Computed values

Compound  Symmetry  Theory  Result
K₈BaSe₆  I4̄2m, #121  r2SCAN+rVV10  partial DOS of Ba 5d states at EF per eV and Ba atom 0.099; partial DOS of Se 4p states at EF per eV and Se atom 0.57
Zr4Ru7P6  Im-3m  DFT-r2SCAN  C_abs/V of a small sphere in water (400–700 nm) 7.5 μm²/μm³; C_abs/V of a small sphere in water (700–1350 nm) 2.6 μm²/μm³
La₃Ag₂Sn  Cmmm, #65  DFT-r2SCAN  spectral extent of optical hyperbolicity 0.00 eV; avg. Im ε_inter for λ from 800 to 2500 nm 30
Ba₂PtUS₆  I4/m, #87  DFT-HSE06  computed energy band gap 1.8 eV
Y₆Sb₂AsTe₃  C2/m, #12  r2SCAN+rVV10  Sb-site Vzz 1.62 ×10²¹ V/m²; quadrupole asymmetry parameter for antimony 0.80; magnitude of e²qQ/h at the Sb site 21.3 MHz; max. NQR freq. (Sb) 5.82 MHz; As-site Vzz -1.98 ×10²¹ V/m²; quadrupole asymmetry parameter for arsenic 0.19
Sr3PdPt6B2  R-3m  DFT-r2SCAN  mean Bader effective charge QB of Sr 1.38 e; mean Bader effective charge QB of Pd -0.51 e; mean Bader effective charge QB of Pt -0.71 e; mean Bader effective charge QB of B 0.32 e
TiPt5Zn2  I4/mmm  DFT-r2SCAN  CIE L* 83; a* 2; b* (CIELAB color) 2; metric chroma C*ab 3
Rb₃Ce₂BiTe₆  C2/m, #12  r2SCAN+rVV10  Ce spin moment magnitude (with SOC) 1.03 μB; total spin mag. moment incl. SO coupling 1.99 μB per formula unit
C₉H₅Cl₂NO  P2/c, #13  r2SCAN+rVV10 shifted to the HSE06 gap  static refractive index n(0) 1.92; high-frequency dielectric constant 3.69; refractive index at 589 nm 2.02; long-wavelength Δn 0.359; 589 nm birefringence 0.429; Vd 11
Tl3Cu2Br2Cl5  I4/mmm  r2SCAN+U+rVV10  Cu-site Vzz 7.42 ×10²¹ V/m²; quadrupole asymmetry parameter for copper 0.00; magnitude of e²qQ/h at the Cu site 39.5 MHz; max. NQR freq. (Cu) 19.7 MHz; Br-site Vzz 27.5 ×10²¹ V/m²; quadrupole asymmetry parameter for bromine 0.00
Cs₂B₁₂Cl₁₂  R3̄, #148  DFT-r2SCAN  incompressibility 7 GPa
Mg₂Pd₂In  Fdd2, #43  DFT-r2SCAN  spectral extent of optical hyperbolicity 0.00 eV; avg. Im ε_inter for λ from 800 to 2500 nm 43
Sc₂Mg₅Zr  Amm2, #38  DFT-r2SCAN  density of states at the Fermi level 0.57 per eV per atom
Rb₄Ce₃BiTe₈  R3̄m, #166  r2SCAN+rVV10  average volume of rubidium atoms by Bader partitioning 30.2 Å3; average volume of cerium atoms by Bader partitioning 23.1 Å3; average volume of bismuth atoms by Bader partitioning 27.1 Å3; average volume of tellurium atoms by Bader partitioning 51.7 Å3
Na2Li2TcO4  C2/m  DFT-r2SCAN  magnitude of e²qQ/h at the Li site 0.118 MHz; max. NQR freq. (Li) 0.059 MHz; Tc-site Vzz -11.8 ×10²¹ V/m²; quadrupole asymmetry parameter for technetium 0.29; magnitude of e²qQ/h at the Tc site 36.9 MHz; max. NQR freq. (Tc) 6.11 MHz
LaPtSiN  P4/nmm, #129  DFT-r2SCAN  average volume of lanthanum atoms by Bader partitioning 20.4 Å3; average volume of platinum atoms by Bader partitioning 21.4 Å3; average volume of silicon atoms by Bader partitioning 8.5 Å3; average volume of nitrogen atoms by Bader partitioning 16.7 Å3
NaIn₂MoF₈  C2/m, #12  r2SCAN+U  magnetic moment per atom 0.2 μB per atom
Rb₂Cd₃ZnF₁₂  R3̄m, #166  DFT-r2SCAN  magnetic moment per atom 0.1 μB per atom
Yb₄YO(BO₃)₃  Cm, #8  DFT-r2SCAN  average volume of ytterbium atoms by Bader partitioning 14.6 Å3; average volume of yttrium atoms by Bader partitioning 13.0 Å3; average volume of boron atoms by Bader partitioning 1.7 Å3; average volume of oxygen atoms by Bader partitioning 14.9 Å3
ThTiPt₄Al₂  R3̄m, #166  DFT-r2SCAN  spectral extent of optical hyperbolicity 0.00 eV; avg. Im ε_inter for λ from 800 to 2500 nm 54
Gd₃(SeO₃)₄F  P6₃mc, #186  DFT-r2SCAN  11 component of the elastic stiffness tensor in Voigt notation 95.1 GPa; 12 component of the elastic stiffness tensor in Voigt notation 34.3 GPa; 13 component of the elastic stiffness tensor in Voigt notation 30.1 GPa; 33 component of the elastic stiffness tensor in Voigt notation 97.3 GPa; 44 component of the elastic stiffness tensor in Voigt notation 29.5 GPa
MgPtTe  F4̄3m, #216  DFT-r2SCAN  ħω_p 2.55 eV; square root of the mean-square Fermi velocity 6.13 ×10⁵ m/s; λ × ρ0 48.9 ×10⁻¹⁶ Ω m²
Li₂Ni(CO₃)₂·4H₂O  P2₁/c, #14  r2SCAN+U+rVV10  local magnetic moment on Ni 1.72 μB
La₂Zn₁₅Ga₂  R3̄m, #166  DFT-r2SCAN  partial DOS of La 5d states at EF per eV and La atom 0.51; partial DOS of La 4f states at EF per eV and La atom 0.11; partial DOS of Zn 3d states at EF per eV and Zn atom 0.005; partial DOS of Ga 4s states at EF per eV and Ga atom 0.038; partial DOS of Ga 4p states at EF per eV and Ga atom 0.18
SrHgSn  P6₃mc, #186  DFT-r2SCAN  incompressibility 37 GPa
CdNpF6  Fm-3m  r2SCAN+U  spin splitting between the valence band edges 2.04 eV; spin splitting between the conduction band edges 0.41 eV
EuHBr  P4/nmm, #129  DFT-r2SCAN  average volume of europium atoms by Bader partitioning 20.0 Å3; average volume of hydrogen atoms by Bader partitioning 10.1 Å3; average volume of bromine atoms by Bader partitioning 32.1 Å3
La₂Ir₃ZnSn₄  P4̄m2, #115  DFT-r2SCAN  real part of the dielectric constant at a wavelength of 633 nm -1.3; optical dielectric constant (imaginary part, 633 nm) 14
TlGaUBr₆  P3̄1c, #163  r2SCAN+U  volume 39 A^3/atom
UCoAs₂  P4/nmm, #129  DFT-r2SCAN  Co-site Vzz -0.17 ×10²¹ V/m²; quadrupole asymmetry parameter for cobalt 0.00; magnitude of e²qQ/h at the Co site 1.75 MHz; max. NQR freq. (Co) 0.375 MHz
SrYGa  Pnma  DFT-r2SCAN  Ga-site Vzz -1.42 ×10²¹ V/m²; quadrupole asymmetry parameter for gallium 0.74; magnitude of e²qQ/h at the Ga site 5.85 MHz; max. NQR freq. (Ga) 3.18 MHz
ScMg₃Zn₄  I4/mmm, #139  DFT-r2SCAN  imaginary part of the interband dielectric function at 0.5 eV 52; imaginary part of the interband dielectric function at 0.75 eV 60; imaginary part of the interband dielectric function at 1 eV 64; imaginary part of the interband dielectric function at 1.25 eV 38; imaginary part of the interband dielectric function at 1.5 eV 30; imaginary part of the interband dielectric function at 2 eV 20